Hf3Ir2In3 in P-62m
functional: r²SCAN
Hf 5d electron count per atom (filled states): 3.0
occupied Hf 5d band center relative to the Fermi level: -2.99 eV
Ir 5d electron count per atom (filled states): 7.9
occupied Ir 5d band center relative to the Fermi level: -3.44 eV
In 5s electron count per atom (filled states): 1.0
occupied In 5s band center relative to the Fermi level: -6.42 eV

La4Zn5Ge6 in Cmc21, no. 36
functional: r²SCAN
E_form: -0.67 eV atom⁻¹

CsVOF3 in Pbam, no. 55
functional: r2SCAN+U
mean Bader effective charge QB of Cs: 0.93 e
mean Bader effective charge QB of V: 2.24 e
mean Bader effective charge QB of O: -0.89 e
mean Bader effective charge QB of F: -0.76 e

SrZnSbI in R-3m, no. 166
functional: r2SCAN+rVV10
Zn 3d electron count per atom (filled states): 10
Zn 3d-band center vs. VBM (occupied states): -7.31 eV
Sb 5s electron count per atom (filled states): 1.8
Sb 5s-band center vs. VBM (occupied states): -9.26 eV
Sb 5p electron count per atom (filled states): 4.7
Sb 5p-band center vs. VBM (occupied states): -2.28 eV

TaNbMo in Fmm2, no. 42
functional: r²SCAN
volume-normalised absorption cross-section of a small spherical particle in water over 400–700 nm: 12 μm²/μm³
volume-normalised absorption cross-section of a small spherical particle in water over 700–1350 nm: 4.1 μm²/μm³

HfRhGe in P-62m, no. 189
functional: r²SCAN
theoretical Eg: 0.00 eV

NaTlO2 in R-3m, no. 166
functional: r2SCAN shifted to the HSE06 gap
theoretical energy difference ΔE (absorption onset minus band gap): 0.72 eV
optical absorption edge at 10 μm⁻¹ (direct transitions only): 3.09 eV
direct optical absorption coefficient α at λ = 589 nm: 0.16 per μm
photovoltaic efficiency limit of a 0.5 μm film from direct optical transitions: 10.9 %

Y2NiAl6Si4 in R-3m, no. 166
functional: r²SCAN
DOS at EF: 0.21 per eV per atom

CaLaZnSn in F-43m, no. 216
functional: r²SCAN
average Bader volume of Ca: 15.3 Å³
average Bader volume of La: 25.7 Å³
average Bader volume of Zn: 29.1 Å³
average Bader volume of Sn: 41.1 Å³

Rb3LaSm2S6 in C2/m
functional: r2SCAN+rVV10
electron density-of-states effective mass: 1.4 m_e
effective density of states at the conduction band edge at 300 K: 4e+19 per cm³
splitting between the lowest and second-lowest conduction bands: 0.34 eV
mh*: 1.1 m_e
density of states effective mass of holes: 2.0 m_e
300 K effective density of valence-band states NV: 7.3e+19 per cm³

CuGaSe2 in P3m1
functional: r²SCAN
elastic stiffness constant C11: 98.0 GPa
elastic stiffness constant C12: 54.2 GPa
elastic stiffness constant C13: 35.3 GPa
elastic stiffness constant C33: 131 GPa
elastic stiffness constant C44: 21.0 GPa
elastic stiffness constant C14: -1.9 GPa

Rh4PdPt8 in C2/m, no. 12
functional: r²SCAN
average Bader volume of Rh: 13.5 Å³
average Bader volume of Pd: 13.7 Å³
average Bader volume of Pt: 15.7 Å³